| Crystal | Functional | Remark | low-frequency dielectric constant |
|---|---|---|---|
| glassy S0.67Se0.19Ge0.14 | r2SCAN | a learned potential made the glass | 5.526 |
| glassy As0.39Se0.34Ge0.27 | r2SCAN | a learned potential made the glass | 15.748 |
| amorphous Al73Sc27 oxide | r2SCAN | a learned potential made the glass | 11.444 |
| glassy aluminum lanthanum zirconium hafnium oxynitride (Al0.47La0.28Zr0.19Hf0.06O0.829N0.53) | r2SCAN | a learned potential made the glass | 18.792 |
| glassy Al0.52Hf0.24Zr0.16Ti0.08O1.74 | r2SCAN | a learned potential made the glass | 15.261 |
| amorphous Hf51Mg26Lu23 oxide | r2SCAN | a learned potential made the glass | 16.448 |
| glassy aluminum hafnium oxynitride (Al0.62Hf0.38O1.403N0.191) | r2SCAN | a learned potential made the glass | 14.357 |
| glassy Ge0.29Te0.27Se0.23Si0.21 | r2SCAN | a learned potential made the glass | 15.387 |
| glassy Zr0.59Ti0.31Ta0.1O2.05 | r2SCAN | a learned potential made the glass | 23.316 |
| glassy Si0.55Sr0.23P0.22O1.88 | r2SCAN | a learned potential made the glass | 5.896 |
| glassy silicon barium magnesium oxynitride (Si0.72Ba0.19Mg0.09O0.545N0.784) | r2SCAN | a learned potential made the glass | 9.138 |
| amorphous Hf61La21Lu18 oxide | r2SCAN | a learned potential made the glass | 19.057 |
| glassy Si0.64Al0.36O1.82 | r2SCAN | a learned potential made the glass | 4.950 |
| glassy aluminum boron zirconium oxynitride (Al0.64B0.21Zr0.15O1.266N0.206) | r2SCAN | a learned potential made the glass | 9.477 |
| glassy Se0.31Te0.3Sb0.28Ge0.11 | r2SCAN | a learned potential made the glass | 26.001 |
| amorphous Si67B21Al12 oxide | r2SCAN | a learned potential made the glass | 4.086 |
| glassy Si0.42B0.21Al0.2P0.17O1.88 | r2SCAN | a learned potential made the glass | 3.900 |
| glassy Hf0.53Zr0.27Ti0.15Al0.05O1.98 | r2SCAN | a learned potential made the glass | 21.957 |
| glassy Te0.53Se0.27Ge0.2 | r2SCAN | a learned potential made the glass | 16.276 |
| glassy zinc indium oxide (In/(Zn+In) = 0.43) | r2SCAN | a learned potential made the glass | 15.353 |
| glassy boron silicon aluminum oxynitride (B0.42Si0.4Al0.18O0.713N0.658) | r2SCAN | a learned potential made the glass | 5.902 |
| glassy Si0.78Mg0.14Ge0.08Ox | r2SCAN | a learned potential made the glass | 4.826 |
| glassy aluminum hafnium oxynitride (Al0.7Hf0.3O0.842N0.538) | r2SCAN | a learned potential made the glass | 12.385 |
| amorphous La59Hf29Al12 oxide | r2SCAN | a learned potential made the glass | 21.083 |